DFT results

## gaseous SnClBr, name: bromochlorotin
ωB97M-V//ωB97X-D3(BJ) results
GS spin multiplicity: 1

## gaseous TiCpMe2⁻, anion of: (cyclopentadienyl)dimethyltitanium
ωB97M-V//ωB97X-D3(BJ) results
GS spin multiplicity: 3

## gaseous CoCl2(OMe2)⁺, cation of: dichloro(dimethyl ether)cobalt
ωB97M-V//ωB97X-D3(BJ) results
GS spin multiplicity: 5

## gaseous Rh(hfac)(cod)⁻, anion of: (1,5-cyclooctadiene)(hexafluoroacetylacetonato)rhodium
ωB97M-V//ωB97X-D3(BJ) results
GS spin multiplicity: 2

## gaseous CoCp2⁻, anion of: bis(cyclopentadienyl)cobalt
ωB97M-V//ωB97X-D3(BJ) results
GS spin multiplicity: 3

## gaseous NiF(dmamp)⁻, anion of: (1-dimethylamino-2-methyl-2-propoxo)fluoronickel
ωB97M-V//ωB97X-D3(BJ) results
GS spin multiplicity: 2

## gaseous BCl(NEt2)⁺, cation of: chloro(diethylamido)boron
ωB97M-V//ωB97X-D3(BJ) results
GS spin multiplicity: 1

## gaseous Y(NH2)2⁻, anion of: diamidoyttrium
ωB97M-V//ωB97X-D3(BJ) results
GS spin multiplicity: 1

## gaseous SnF3
ωB97M-V//PBE0-D3(BJ) results
multiplicity of the most stable spin state: 2

## gaseous Cu(acac)(PH3)⁺, cation of: (acetylacetonato)(phosphine)copper
ωB97M-V//ωB97X-D3(BJ) results
GS spin multiplicity: 2

## gaseous Mo(CO)⁻, anion of: carbonylmolybdenum
ωB97M-V//ωB97X-D3(BJ) results
remark: a ground state's spin is unsure; spin-contaminated
GS spin multiplicity: 4

## gaseous GaFI⁺, cation of: fluoroiodogallium
ωB97M-V//ωB97X-D3(BJ) results
GS spin multiplicity: 1

## gaseous Sb(OEt), name: ethoxoantimony
ωB97M-V//ωB97X-D3(BJ) results
GS spin multiplicity: 3

## gaseous RuBr2(CO)2, name: dibromodicarbonylruthenium
ωB97M-V//ωB97X-D3(BJ) results
GS spin multiplicity: 1

## gaseous Al(NMe2)2⁻, anion of: bis(dimethylamido)aluminium
ωB97M-V//ωB97X-D3(BJ) results
GS spin multiplicity: 1

## gaseous Mo(PF3)4
ωB97M-V//PBE0-D3(BJ) results
multiplicity of the most stable spin state: 1